## interstitial C near the interface of SiO2 on 4H-SiC(11-20), 0.9 Å into the amorphous SiO2 from interface 1, bonded to 1 C + 2 Si at charge +2, bonded to 1 C + 2 Si at charge -2
DFT-r2SCAN results
remark: one site in one model; one charge is only metastable; its depth differs with its charge; the same calculation in HSE06 missed its lab check
E<sub>t</sub> − E<sub>v</sub> (+2/+1), 4H-SiC: -0.27 eV